DFT results

Ti2TaNbSi2Ge2 in Pmm2, -1% biaxial strain in the (010) plane / DFT-PBE / unit-cell parameter a: 3.583 Å / b: 4.685 Å / c lattice constant: 7.500 Å / ρ: 7.530 g/cc / mean nearest-neighbor separation: 2.556 Å / shortest center-to-vertex distance in the Ti coordination polyhedron: 2.518 Å
ordered HgSe0.5Te0.5 in No. 160 / DFT (LDA) / volume: 31.0 Å³/atom